crystal; symmetry; theory; remark; mixing enthalpy with respect to I4/mmm BaAg2Zn2 and I4/mmm BaPd2Zn2 [meV atom⁻¹]
BaAgPdZn2; F222; r²SCAN; doubtful: a label or description may not fit the structure that was computed; 16.60